Crystal; Space group; System; Theory; Remark; Result
Hf₄S₄TeSe₃; -; two-dimensional crystal; rev-vdW-DF2; -; E_vac − E_VBM 5.72 eV
monoclinic Sc₂Al₃Si₂; No. 12; -; r2SCAN meta-GGA; -; bulk elastic modulus 102 GPa
hexagonal Al₂PAs; No. 187; point defect Ge_{As}, 1 out of 9; vdW-DF-C09; doubtful: it includes the strain energy of another functional's geometry; energy of substitution 1.02 eV
monoclinic CuSO₃; No. 12; point defect V_{Cu}⁰, 30-atom host supercell; rVV10; doubtful; "total magnetic moment per cell 0.203 μB; largest local magnetic moment (spin contribution) 0.389 μB"
orthorhombic Ca₂PtP(010); No. 38; 4.3 Å thick film; HSE06 hybrid DFT; -; density of states within about 0.2 eV of the Fermi energy 0.657 states/eV per atom
triclinic CuAg₃Bi₂O₈; No. 2; -; r2SCAN meta-GGA; -; cell volume per atom 13.0 A^3/atom
tetragonal MgIr₂In; No. 123; point defect V_{In}⁰, 32-atom host supercell; r2SCAN meta-GGA; -; "average outward movement of the atoms coordinating the defect site -0.061 Å; largest displacement of a host atom 0.072 Å"
hexagonal U₃Fe₂PtGa₃; No. 174; -; GGA-PBEsol; doubtful; "crystallographic density D_x 13.68 g/cm³; mean NN distance 2.595 Å; lattice parameter a 6.560 Å; length of lattice vector c 4.007 Å; avg. distance from Pt to its 9 NNs 2.810 Å; avg. distance from Fe to its 9 NNs 2.627 Å"
hexagonal V₅BGe₃; No. 193; point defect Ti_{V} (8-fold site), 1 out of 20; HSE06 hybrid DFT; -; density of states within about 0.4 eV of the Fermi energy 0.442 states/eV per atom
triclinic CuAg₃Zn₂Si₂S₈; No. 1; -; PET-OMat-S+D3(BJ) (machine-learned potential); -; ΔH_f -0.56 eV/atom
trigonal Pb₆STe₅(101̄0); No. 164; 7.8 Å thick film; vdW-DF-cx; -; E_vac − E_VBM 4.80 eV
tetragonal Al₂CO(110); No. 122; 7.8 Å thick film; HSE06 hybrid DFT; -; E_vac − E_VBM 5.39 eV